Calculated properties

1. tin substituting for a single nickel atom 3.8 Å beneath the nickel-terminated (100) surface of delta-Ni2Si, indexed with b < a < c, Sn off-site after relaxation: BEEF-vdW on rescaled rev-vdW-DF2 geometries (remark: the same calculation in rev-vdW-DF2 missed its lab check on pure metals; the clean slab may be magnetic; a host atom moved far off its site) substitution energy (Sn taken from solid α-Sn, Ni returned to ferromagnetic solid Ni) 2.62 eV
2. Sn in place of one W atom 4.4 Å below the W(110) surface: r2SCAN+rVV10 on rescaled rev-vdW-DF2 geometries (remark: the same calculation in rev-vdW-DF2 missed its lab check on pure metals) substitution energy (Sn taken from solid α-Sn, W returned to solid W) 1.76 eV
3. one As atom filling a single Si vacancy 5.4 Å beneath the Sc-terminated (010) facet of ScSi, axes c < a < b: r2SCAN+rVV10 on rescaled rev-vdW-DF2 geometries (remark: the same calculation in rev-vdW-DF2 missed its lab check on pure metals) substitution energy (As taken from gaseous AsH3 minus 3/2 H2, Si returned to solid Si) -1.04 eV
4. one O atom filling a single Ir vacancy 0.8 Å beneath the Si-terminated (011) facet of IrSi, indexed with b < a < c, O off-site after relaxation: RPBE on rescaled rev-vdW-DF2 geometries (remark: the same calculation in rev-vdW-DF2 missed its lab check on pure metals) substitution energy (O taken from gaseous H2O minus H2, Ir returned to solid Ir) 1.20 eV, segregation energy (from the like site 3.5 Å deep, negative if this site is favored) -1.10 eV